With DFT (PBEsol), we obtain for Ba2SeH2 (Fmmm) a volume of 23.2 Å³/atom.

With hybrid DFT (HSE06), we obtain for Hf2TiSiC4 (P3m1) (P = 2 GPa) a lattice constant a of 3.393 Å, a lattice constant c of 10.93 Å, a density of 7.328 g/cm³, a mean distance to the nearest neighbour of 2.012 Å, a shortest distance from C to its first shell of neighbours of 1.898 Å and a longest distance from C to its first shell of neighbours of 2.207 Å.

With PET-MAD-S 1.6 (machine-learned potential), we obtain for Nb2Mo2CN2 (Imm2) (remark: without LO-TO splitting) a highest zone-center phonon of 633 cm-1.

Calculations on Zr6C5 (C2/m) with HSEsol yield a calculated band gap of 0.00 eV.

With hybrid DFT (HSE06), we obtain for Pb3CdTe4 (Cmmm) (remark: doubtful: so small a gap may close between the k-points) a calculated band gap of 0.08 eV.

Calculations on HfPtPdCu (I-4m2) with r²SCAN+SOC yield a volume of 15.3 Å³/atom.

Calculations on Nb2RuCu (P4/mmm) with hybrid DFT (HSE06) (remark: without LO-TO splitting) yield a highest zone-center phonon of 263 cm-1.

With DFT (r2SCAN), we obtain for MnPt5 (Cmmm) (biaxial ε∥ = +2%, (010) plane) a lowest optical phonon at the zone centre (negative if imaginary) of 94.65 cm⁻¹.